Calculated properties

monoclinic KNb13O33 (C2/m) | r²SCAN shifted to the HSE06 gap | RI (long-wavelength limit) 2.15 | ε_inf 4.62 | refractive index at a wavelength of 589 nm 2.23 | static electronic birefringence 0.075 | birefringence at 589 nm 0.088 | V-number 21
orthorhombic Ba2Ag3Au (Fmmm) | DFT (r2SCAN) | DOS at the Fermi level 0.34 per eV per atom
Mg2CuAu4 (I4/mmm) | DFT (r2SCAN) | Fermi-level DOS including spin-orbit effects 0.30 per eV per atom
monoclinic K2TlUBr8 (P2/m) | hybrid DFT (HSE06) | maximum absolute site-projected moment within U spheres 1.93 μ_B | maximum absolute site-projected moment within Br spheres 0.22 μ_B | maximum absolute site-projected moment within Tl spheres 0.20 μ_B
tetragonal Bi2Cu2ScO4Se2 (I4/mmm) | r²SCAN+rVV10 | bismuth 6s density of states at the Fermi energy per eV per bismuth atom 0.024 | bismuth 6p density of states at the Fermi energy per eV per bismuth atom 0.021 | copper 3d density of states at the Fermi energy per eV per copper atom 0.35 | scandium 3d density of states at the Fermi energy per eV per scandium atom 0.008 | oxygen 2p density of states at the Fermi energy per eV per oxygen atom 0.020 | selenium 4p density of states at the Fermi energy per eV per selenium atom 0.56
MgRhZn2 (P4/mmm) | DFT (r2SCAN) | G-modulus 47.2 GPa | E 125 GPa | Poisson's coefficient ν 0.33 | density 7.47 g/cm3 | bulk modulus (K) 120 GPa | universal anisotropy 1.9
tetragonal Ca2IrBiN (P4/mmm) | DFT (r2SCAN) | ΔE_f -0.75 eV/atom
hexagonal Cs3Mn2H9 (P63/mmc) | hybrid DFT (HSE06) | calculated E_g^dir 2.34 eV
tetragonal V8Al7 (P42/mnm) | DFT (r2SCAN) | ΔE_f -0.23 eV/atom
monoclinic Zr6NbRh2 (C2/m) | DFT (r2SCAN) | elastic stiffness constant C44 40.3 GPa | elastic stiffness constant C55 49.5 GPa | elastic stiffness constant C66 34.3 GPa | elastic stiffness constant C15 -0.4 GPa | elastic stiffness constant C25 -0.9 GPa | elastic stiffness constant C35 -8.6 GPa
SrMnGa3 (I-4m2) | DFT (r2SCAN) | ΔE_f -0.43 eV/atom
KY2CuS4 (Cmcm) | DFT (r2SCAN) | electron effective mass m_n* (density of states) 0.97 m0 | 300 K effective density of conduction-band states N_C 2.4e+19 cm⁻³ | ΔE to next CB 0.00 eV | effective mass of holes 0.97 m0 | density of states effective mass of holes 1.3 m0 | effective density of states for holes at T = 300 K 3.9e+19 cm⁻³
K2USnO6 (Fm-3m) | hybrid DFT (HSE06) | calculated energy gap 3.79 eV
Sc5Ir2Ga5 (Immm) | DFT (r2SCAN) | Drude plasma energy ħΩ_p 2.33 eV | rms band velocity at the Fermi level 2.49 ×10⁵ m/s | ρ·λ 25.3 ×10⁻¹⁶ Ω m² | minimum plasma energy ħω_p 2.07 eV | ω_p,max 2.58 eV | best-axis ρλ 21.7 ×10⁻¹⁶ Ω m²
tetragonal Sr2Pd4As3P (P-4m2) | DFT (r2SCAN) | Drude plasma energy ħΩ_p 3.90 eV | rms band velocity at the Fermi level 4.79 ×10⁵ m/s | ρ·λ 18.0 ×10⁻¹⁶ Ω m² | minimum plasma energy ħω_p 2.20 eV | ω_p,max 4.52 eV | best-axis ρλ 13.7 ×10⁻¹⁶ Ω m²
SrCa2Au2 (Cmc21) | DFT (r2SCAN) | Drude plasma energy ħΩ_p 2.88 eV | rms band velocity at the Fermi level 4.29 ×10⁵ m/s | ρ·λ 27.6 ×10⁻¹⁶ Ω m² | minimum plasma energy ħω_p 2.80 eV | ω_p,max 3.01 eV | best-axis ρλ 24.8 ×10⁻¹⁶ Ω m²